LC-ωPBE-D3(BJ)/SMD//B3LYP-D4 with no outer waters gives the formation of the neutral complex [Sn(C2H6O7P2)(H2O)3] from [Sn(H2O)5]²⁺ and C2H6O7P2²⁻ with release of 2 H2O in aqueous solution (ligand, in any protonation state: 1-hydroxyethane-1,1-diphosphonate) (remark: the same calculation in ωB97M-V/SMD missed its lab check; the method's mean absolute error on like measurements is 8.8 log units) a log₁₀ K_bind (25 °C) of 20.9.
r²SCAN+rVV10 gives monoclinic (P21/c) HfO2 with La on 6.25% of the cation sites and compensating vacancies on 1.56% of the O sites (clamped to the polar phase's (001) plane at -3% biaxial strain, in its own lowest orientation, one quasi-random Hf30La2O63 cell) a Q_Bader(La), mean of 2.12 e, a Q_Bader(Hf), mean of 2.70 e and a Q_Bader(O), mean of -1.36 e.